Calculated properties

According to GW (G0W0 from r²SCAN), CsRbO2 (C2/c) (in the CsKO2 lattice) has a computed smallest direct gap of 3.954 eV.